First-principles data

| Crystal | Symmetry | System | Theory | Remark | Specific surface energy [J/m²] | experimental value |
|---|---|---|---|---|---|---|
| LaSnBi | Cmcm | (151) surface plane | r2SCAN+rVV10 | - | 1.00 | - |
| PbSc2O2 | I4/mmm | (001) surface plane | DFT (r2SCAN) | - | 1.29 | - |
| ordered CdGeAs0.5P1.5 | C2 | (001) surface plane | DFT (r2SCAN) | - | 0.75 | - |
| W7Mo24Pt | Fm-3m | (110) surface plane | DFT-PBEsol | - | 3.14 | - |
| Ga4SnSb2Te | I-42m | (110) surface plane | DFT (r2SCAN) | - | 0.53 | - |
| BaLaGa3O7 | Cmm2 | (201) surface plane | DFT (r2SCAN) | may be polar | 1.15 | - |
| SrAg2GeS4 | I222 | (010) surface | r2SCAN+rVV10 | - | 0.45 | - |
| FeCo6Ge | P-6m2 | (10-10) surface plane | DFT (r2SCAN) | - | 1.72 | - |
| MgInGaO4 | Imma | (013) surface plane | DFT (r2SCAN) | - | 1.53 | - |
| La6CoPb2 | Amm2 | (102) surface plane | DFT (r2SCAN) | - | 0.72 | - |
| rutile-type SiO2 | - | (100) surface plane | DFT (r2SCAN) | - | 1.34 | SiO2 (amorphous): mean surface energy = 0.27 J/m² (surface enthalpy) |
| CaGeO3 wollastonite | P-1 | (001) surface plane | DFT (r2SCAN) | perhaps lowered by a distortion | 0.70 | - |
| Ti2AuBe2 | P4/mbm | (100) surface plane | DFT (r2SCAN) | - | 2.60 | - |
| KMgAsO4 | P21 | (10-1) surface plane | DFT (r2SCAN) | - | 0.59 | - |
| NbAl | Cmmm | (110) surface plane | DFT (r2SCAN) | - | 2.29 | - |
| rutile MoO2 | P42/mnm | (110) surface plane | r2SCAN+U+rVV10 | - | 1.40 | - |
| AgZnGaTe3 | I-42d | (105) surface plane | DFT (r2SCAN) | perhaps lowered by a distortion | 0.32 | - |
| Ni2InO4 | Fd-3m | (210) surface | DFT (r2SCAN) | - | 1.38 | - |
| TiBe8Sn7As12P4 | P1 | (1-10) surface | DFT (r2SCAN) | may be polar | 0.93 | - |
| HoRuSi2 | P21/m | (111) surface plane | DFT (r2SCAN) | - | 1.49 | - |
| ScHf3Zr2 | P-62m | (11-20) surface | DFT (r2SCAN) | - | 1.87 | - |
| cinnabar-type HgSe | P3221 | (10-12) surface plane | r2SCAN+rVV10 | - | 0.36 | - |
| Mg2RhCu3 | R-3m | (11-26) surface plane | r2SCAN+rVV10 | - | 1.76 | - |
| double perovskite Sr2NiMoO6 | I4/m | (100) surface plane | r2SCAN+U+rVV10 | - | 1.32 | - |